First-principles data

DFT-PBEsol run on PtAl₄ in I4/mmm, No. 139 (remark: doubtful) finished: c-axis Drude plasma frequency = 5.673 eV, c-axis resistivity–mean free path product = 16.22 10⁻¹⁶ Ω m²
DFT-PBEsol run on PtCoO2 in R-3m, +1.5% biaxial strain in the (0001) plane (remark: doubtful) finished: c-axis Drude plasma frequency = 0.074 eV, mean ρ0 × λ over crystal directions = 22.14 10⁻¹⁶ Ω m², c-axis resistivity–mean free path product = 77350 10⁻¹⁶ Ω m²
DFT-PBEsol run on VNb₂CN₂ in P6̄m2, No. 187 (remark: doubtful) finished: c-axis Drude plasma frequency = 1.692 eV
DFT-PBEsol run on gray antimony (Sb) finished: c-axis Drude plasma frequency = 1.984 eV, mean ρ0 × λ over crystal directions = 71.62 10⁻¹⁶ Ω m², c-axis resistivity–mean free path product = 98.91 10⁻¹⁶ Ω m²